First-principles data

1. α-cristobalite SiO<sub>2</sub>(101) surface with 4.9 single silanol groups per nm², band of the O-C stretch of CH2 bonded to C and O (the highest in wavenumber of 3 such; one mode per cell) at the reacting site after the step O-H* + Hf(OEt)4 → O-Hf(OEt)3* + EtOH, computational cell 1.6 nm² in area: DFT (PBEsol) (remark: such values missed their lab check in r2SCAN+rVV10; the product may have lower forms) harmonic vibrational wavenumber ν̃ 1193 cm⁻¹
2. ferroelectric orthorhombic HfO<sub>2</sub>, complex of H in an interstitial position and Ta substituting for Hf, charge -3, C1 symmetry, local vibrational mode: the 3rd highest of 3: HSE06 at r2SCAN's lattice (remark: its lab check passed, but had no case like this; may lie within the host's longitudinal optical band) ω<sub>harm</sub> 806 cm⁻¹
3. ruthenium(0001) carrying a quarter monolayer of oxygen in hcp hollows, (2×2), band of the C-H stretch of CH2 bonded to C and two Ru (the lower in wavenumber of 2 such; one mode per cell) at the reacting site after the step ZnEt2 → ZnEt* + Et*, computational cell 1.0 nm² in area: r2SCAN+rVV10 (remark: such values missed their lab check in r2SCAN+rVV10; the product may have lower forms) harmonic vibrational wavenumber ν̃ 2769 cm⁻¹, Morse estimate of the anharmonic vibrational wave number 2634 cm⁻¹, harmonic wavenumber ν̃ of the deuterated analogue (D instead of H) 2025 cm⁻¹
4. β-phase Si<sub>3</sub>N<sub>4</sub> (0001) surface with areal densities of 6.0 NH<sub>2</sub>/nm² and 6.0 NH/nm², band of the symmetric N-H stretch of NH2 bonded to Hf (2 modes per cell) at the reacting site after the step N-Hf(NH2)(NMe2)2* + NH3 → N-Hf(NH2)2(NMe2)* + HNMe2 (earlier: Hf(NMe2)4 binds at N-H and loses NMe2 as HNMe2, then NH3 replaces the grafted group's NMe2 with NH2, releasing HNMe2), computational cell 1.5 nm² in area: DFT (PBEsol) (remark: such values missed their lab check in r2SCAN+rVV10; another conformer than in r2SCAN+rVV10; the product may have lower forms) intensity-weighted band center in the harmonic approximation 3416 cm⁻¹
5. Cl/Si(001)-(2×1) (fully covered apart from the reacting sites), band of the antisymmetric Si-Cl stretch of Cl bonded to Si (one mode per cell) at the reacting site after the step SiHCl3(g) → SiHCl2* + Cl* (at the two atoms of one dimer (bare Si and bare Si)), computational cell 2.4 nm² in area: DFT (PBEsol) (remark: the product may have lower forms) harmonic vibrational wavenumber ν̃ 574 cm⁻¹
6. GaN, complex of Mn substituting for Ga and B substituting for Ga, charge +2, Cs symmetry, local vibrational mode: the 3rd highest of 8 found about its light atoms, mostly of atoms other than the defect's B: HSE06 at r2SCAN's lattice ω<sub>harm</sub> 807 cm⁻¹